compound  space group  case  functional  result
Sr3MgIn intermetallic  C2/c, #15  Si_In, 1 out of 6  PBEsol  cell parameter a 5.727 Å; lattice parameter b 22.08 Å; c lattice constant 5.724 Å; average distance from the dopant site to its 8 nearest neighbors 3.363 Å; relative change in volume per atom -1.597 %
stannite-type copper zinc germanium sulfide  -  Nb_Zn, 1 out of 5  r2SCAN  cell parameter a 5.335 Å; c lattice constant 10.59 Å; average distance from the dopant site to its 4 nearest neighbors 2.344 Å; relative change in volume per atom 1.784 %